Q: What does DFT (PBEsol) give for Al5InN6 (P2/m)?
A: The mean distance from the Al site to its 6 nearest neighbours is 2.063 Å.

Task: estimate the DFT (PBEsol) result for monoclinic AlGaO3 (C2/m).
Answer: mean distance from the Al site to its 6 nearest neighbours 2.185 Å

Q: What does DFT (PBE) give for ScAlGaN3 (C2/c)?
A: The mean distance from the Al site to its 6 nearest neighbours is 2.105 Å.

Q: What does DFT (PBEsol) give for YAlSi2O7 (C2)?
A: The mean distance from the Al site to its 6 nearest neighbours is 1.938 Å.